Computed values

Within GGA-PBEsol, SnZnBa2(110) in Fm-3m, No. 225 (d_slab = 8.7 Å) (remark: doubtful) is found to have an E_vac − EF of 2.89 eV.
A (110) thin film of ordered SrMg0.5Zn0.5 (around 8 Å in thickness) was studied in HSE, where its E_vac − EF equals 2.86 eV.
Ta3Zr2Ge4(010) in P21/c, No. 14 (d_slab = 13.9 Å) was studied in HSEsol, where its E_vac − EF equals 3.67 eV.
Bi2YLa(11-20) in R-3m, No. 166 (d_slab = 6.8 Å) was studied in r²SCAN, where its E_vac − EF equals 3.62 eV.
Within GGA-PBEsol, AgCoY4(010) in C2/c, No. 15 (d_slab = 12.1 Å) is found to have an E_vac − EF of 3.20 eV.
A (001) thin film of BiZrSc (approximately 8 Å thick, indexed in the ordered unit cell, with Li on the outermost Sc sites) was studied in HSE12s, where its E_vac − EF equals 3.94 eV.
Within r²SCAN, Ti5Se4(101) in I4/m, No. 87 (d_slab = 12.9 Å) is found to have an E_vac − EF of 3.49 eV.
Within GGA-PBEsol, BSi2P(110) in I-42d, No. 122 (d_slab = 5.3 Å) is found to have an E_vac − EF of 4.77 eV.
Within DFT-LDA, a 2D form of VMo2S3Se3 in Cm, No. 8 (number of layers: 1) (remark: doubtful) is found to have an E_vac − EF of 5.75 eV.
PdIr2Cr(11-20) in R-3m, No. 166 (d_slab = 8.0 Å) was studied in HSE, where its E_vac − EF equals 4.64 eV.
Within vdW-DF-C09, a (110) film of IrNiCuAl (about 8 Å thick, with Pt for the outermost Al) is found to have an E_vac − EF of 5.20 eV.
Within HSE, the (110) surface of Ag9Cu in P4/m (13.5 Å film) is found to have an E_vac − EF of 3.93 eV.
The (10-10) surface of YZrP2 in R-3m (6.6 Å film) was studied in GGA-PBEsol, where its E_vac − EF equals 3.78 eV.
The (010) surface of La3RuSn in P21/m (3.6 Å film) was studied in EV93, where its E_vac − EF equals 2.00 eV.
Within PBEsol+SOC, a (0001) thin film of Pd3Rh2 (film thickness ~11 Å, {111}-oriented with respect to the parent cubic axes, Cu in place of the outermost Rh) is found to have an E_vac − EF of 4.81 eV.
A 2D form of SnWS4 in Pmmn, No. 59 (3-layer-thick film) was studied in vdW-DF3-opt1, where its E_vac − EF equals 6.09 eV.